First-principles data

| formula | case | theory | remark | E_m of the substitutional Ir–Rh vacancy pair along [-101] [eV] | E_m of the substitutional Ir–Rh vacancy pair along [1-21] [eV] |
|---|---|---|---|---|---|
| in-plane Ir diffusion at the Rh(111)/TiN(111) coincidence interface (Ti-terminated TiN) | 16:13 lattice match, 13.9° rotation, strains of -0.4% and -0.4% in TiN | DFT-PBEsol | the same calculation in r2SCAN missed its lab check; an idealized interface; metastable, as the host can rebuild around the defect | 2.19 | 2.19 |